Calculations on a Hf-on-Nb substitution (HfNb) in NbS [P3m1] (1 in 18) with DFT (r2SCAN) yield an electronic density of states near the Fermi level (within about 0.4 eV) of 0.574 states/eV per atom.
Calculations on the SnTe₃ (110) surface [P4/mmm] (12.6 Å film) with r2SCAN+rVV10 (remark: doubtful) yield an electronic density of states near the Fermi level (within about 0.2 eV) of 0.412 states/eV per atom.